At the PBEsol on HSE06 geometries level, Os on Hf's site in monoclinic HfO2 (space group P21/c) (charge +2, spin 1, about C1 symmetry, nucleus: Hf with 7 O at 2.02 to 2.23 Å, 3.44 Å from the atom with the most spin) shows a Voronoi atomic spin population ρ of 0.006 electrons.